DFT results

CuCo2Zr2 (P4/mbm, No. 127) was studied in optB88-vdW (remark: doubtful: it includes the strain energy of another functional's geometry), where its E_form equals -0.28 eV per atom.

Within r²SCAN, BiGa3 (P63/mmc, No. 194) (remark: doubtful: it relaxed to a cell whose proportions differ from the given one's by over 8%) is found to have a N(E) within ~0.2 eV of E_F of 0.384 states/eV per atom.